DFT results

compound, symmetry, method, electronic dielectric constant, "lowest optic-mode frequency ω_opt,min [cm^-1]", frequency of the highest optical mode at the Γ point (LO–TO splitting included) [cm^-1]
Ca10O25P6, P-6, r²SCAN, 2.80, -61, 1137